Calculations on a Ca atom occupying a La lattice site (Ca_La) (next to 6 La and 6 Sc) in La2Sc (space group R32) (substitution level 1/16) with PBEsol yield a substitution energy E_sub of 0.33 eV.
With PBEsol, we obtain for a Ga atom occupying an In lattice site (Ga_In) in Zr5InPb3 (space group P6_3/mcm) (substitution level 1/4) a substitution energy E_sub of -0.95 eV.